{"compound": "Co₂Ni", "space_group": "Cm, no. 8", "method": "PET-OMat-S (machine-learned potential)", "isotropic shear modulus μ (Hill approximation) [GPa]": 95.89, "VRH-averaged elastic modulus E [GPa]": 243.1, "isotropic Poisson ratio (VRH)": 0.267, "polycrystalline longitudinal sound velocity [km s⁻¹]": 5.772, "transverse wave speed c_T in a polycrystalline solid [km s⁻¹]": 3.253, "Debye characteristic temperature from elastic data [K]": 487.6}
{"compound": "InBi", "space_group": "P63mc", "method": "DFT (PBE)", "isotropic shear modulus μ (Hill approximation) [GPa]": 13.59, "VRH-averaged elastic modulus E [GPa]": 35.49, "elastic stiffness coefficient c11 [GPa]": 50.22, "elastic stiffness coefficient c12 [GPa]": 24.01, "elastic stiffness coefficient c13 [GPa]": 16.60, "elastic stiffness coefficient c33 [GPa]": 59.47}